Calculated properties

lanthanum iron aluminum oxide (La$_{3}$FeAl$_{2}$O$_{9}$) in Cmmm, no. 65 was studied in LDA, where its D(E) averaged from about 0.4 eV below to about 0.4 eV above E$_{F}$ equals 0.213 states/eV per atom and its spin polarisation near the Fermi level equals -76.45 %.